Simulation summary

formula; space group; functional; free-carrier plasma frequency [eV]; vF,rms [×10⁵ m/s]; ρ·λ [×10⁻¹⁶ Ω m²]; ħω_p,min [eV]; ωp,max [eV]; ρλ along the most favorable axis [×10⁻¹⁶ Ω m²]
Ba2GaSbN; P21/m; r²SCAN+rVV10; 2.14; 3.54; 40.9; 1.01; 3.17; 18.7